Computed values

r²SCAN ΔSCF on r²SCAN+rVV10 geometries gives an N atom (in C2H6NSi; bonded to 2 C and Si) of reacted SiH3(NMe2) (split into C2H6NSi (on Ru) and 3 × H (on Ru)) on pristine Ru(0001) (surface concentration Γ = 0.99 nm⁻²) (remark: not checked against measurements; other products may be lower) a core-level N 1s binding-energy shift (relative to N bonded to 2 C and Si in gaseous SiH3(NMe2), after adding the adsorbate-free surface's work function) of -0.92 eV, an initial-state part of the N 1s shift (relative to N bonded to 2 C and Si in gaseous SiH3(NMe2), after adding the adsorbate-free surface's work function) of 1.53 eV and a final-state (screening) part of the N 1s shift (relative to N bonded to 2 C and Si in gaseous SiH3(NMe2), after adding the adsorbate-free surface's work function) of -2.45 eV. DD-PBE0 on HSE06 geometries predicts that gallium incorporated on the titanium sublattice in rutile (titania) (charge state +1, S = 1, approximately Cs symmetry) has a total spin population on the Ga atoms of -0.01 electrons, a total spin population on the O atoms of 2.13 electrons and a total spin population on the Ti atoms of -0.12 electrons. PBEsol (partly with r²SCAN force constants) + T-matrix and Boltzmann transport gives gold incorporated on the indium sublattice in indium gallium zinc oxide (space group R3m) (ordered cell, defect charge +2, defect density 1e20 cm⁻³, scattering by free carriers not included) (remark: the same calculation in r2SCAN missed its lab check on dopants that give free carriers; the defect's scattering is probably a little low; the change in the bonds probably reaches beyond the atoms calculated; the real, disordered material conducts heat much less well) a phonon thermal conductivity normal to the c-axis at room temperature of 21.2 W m-1 K-1 and a c-axis lattice thermal conductivity κL at room temperature of 16.3 W m-1 K-1. r²SCAN gives an unsupported (110) film with a thickness of 1.77 nm, made of iridium (space group Fm-3m) (at 300 K, for charge transport in the [001] direction in a slab of 13 atomic planes) (remark: not checked against measurements) a ballistic-limit G/W of 27.2 G₀/nm, a ballistic conductance per unit area of 1.19 ×10¹⁵ S/m², a ballistic G/A as a fraction of the bulk value of 0.589 and a CRTA conductivity divided by the bulk value at identical τ of 0.347.